* amorphous HfO2 with 6.7 OH per nm², reaction O-H* + Hf(MeCp)2Me2 → O-Hf(MeCp)Me2* + MeCpH (Hf(MeCp)2Me2 = dimethylbis(methylcyclopentadienyl)hafnium) at a full inhibitor layer of acetylacetone (enol) (bound by Hacac + OH* → C5H7O2* + H2O; 3.3 per nm²), 1.19 nm² cell: rev-vdW-DF2//r2SCAN+rVV10 (remark: not checked against measurements; from a constrained structure, not a true saddle; one patch of a glass that a learned potential made) transition-state energy (relative to the separated reactants) 4.27 eV, activation barrier (from the adsorbed state) 4.91 eV, shift of the transition-state energy by the inhibitor (inhibited less uninhibited surface, each at its best site) 4.14 eV
* a-SiO₂ with an OH site density of 4.1 sites/nm², reaction [C2H3O2]* + Mo(MeCp)(CO)2(NO) → [C2H3O2]Mo(MeCp)(CO)(NO)* + CO (Mo(MeCp)(CO)2(NO) = dicarbonyl(methylcyclopentadienyl)(nitrosyl)molybdenum) at a full inhibitor layer of acetic acid (bound by AcOH + OH* → C2H3O2* + H2O; 3.4 per nm²), less one molecule per cell,, simulation cell cross-section 1.45 nm²: rev-vdW-DF2//r2SCAN+rVV10 (remark: not checked against measurements; from a constrained structure, not a true saddle; one patch of a glass that a learned potential made; the slab has a lower form) transition-state energy (relative to the separated reactants) 0.94 eV, activation barrier (from the adsorbed state) 1.56 eV
* TiN(111), with a full layer of O in the places of the next N, and H on one O in three, carrying the product of O-H* + Ru(acac)2(CO)2 → O-Ru(acac)(CO)2* + Hacac, reaction Ru(acac)(CO)2* + H2 → RuH(CO)2* + Hacac, simulation cell cross-section 1.62 nm²: RPBE//r2SCAN+rVV10 (remark: not checked against measurements; the precursor's own reaction is doubtful) activation barrier (from the adsorbed state) 1.33 eV, transition-state energy (relative to the separated reactants) 1.40 eV, reaction energy (from the separated reactants to the adsorbed products) 0.79 eV, reaction energy (from the separated reactants to the separated products) -0.35 eV, desorption energy of the gaseous product -1.14 eV
* clean ruthenium (0001) surface, reaction [C8H17O3P]H* + RuO4 → [C8H17O3P]ORuO2(OH)* at a full inhibitor layer of octylphosphonic acid (bound by OctPO3H2 → PC8H18O3* + ½ H2; 5.7 per nm²), simulation cell cross-section 1.57 nm²: rev-vdW-DF2//r2SCAN+rVV10 (remark: not checked against measurements) transition-state energy (relative to the separated reactants) 0.61 eV, activation barrier (from the adsorbed state) 1.43 eV, reaction energy (from the separated reactants to the adsorbed products) -1.06 eV
* clean tungsten (110) surface, H2 adsorbed on a full inhibitor layer of ethanethiol (bound by EtSH → C2H5S* + ½ H2; 6.1 per nm²), lateral cell area 1.48 nm², under 10 Pa of gas: transition-state theory on rev-vdW-DF2//r2SCAN+rVV10 (remark: r2SCAN+rVV10 missed its lab check on layers' densities and losses) log10 of the equilibrium fractional coverage by the intact molecule, ignoring reactions (250 °C) -6.2
* clean copper (111) surface, bis(ethylbenzene)molybdenum adsorbed, lateral cell area 1.48 nm², under 10 Pa of gas: transition-state theory on optB88-vdW//r2SCAN+rVV10 (remark: not checked against measurements; a structure isn't fully relaxed; crowded by its periodic images; the adsorbed molecule is an ion) log10 of the equilibrium fractional coverage by the intact molecule, ignoring reactions (250 °C) -0.1
* a-Al₂O₃ with an OH site density of 7.2 sites/nm², reaction Ru(acac)2(CO)2 → Ru(acac)2(CO)* + CO (Ru(acac)2(CO)2 = bis(acetylacetonato)dicarbonylruthenium), simulation cell cross-section 2.22 nm²: r2SCAN+rVV10 (remark: this method missed its lab check on barriers; a higher saddle may lie on the way; an unconfirmed saddle; one patch of a glass that a learned potential made; the slab has a lower form) activation barrier (from the adsorbed state) 2.09 eV, transition-state energy (relative to the separated reactants) 0.61 eV
* amorphous Ta2O5 with 4.7 OH per nm², tetrakis(dimethylamido)hafnium adsorbed on a full inhibitor layer of bis(dimethylamino)dimethylsilane (bound by SiMe2(NMe2)2 + H* → SiC4H12N* + C2H7N; 3.1 per nm²), 1.27 nm² cell: HSE06-D3(BJ)//r2SCAN+rVV10 (remark: not checked against measurements; one patch of a glass that a learned potential made; the slab has a lower form) molecular adsorption energy (negative if bound) -0.73 eV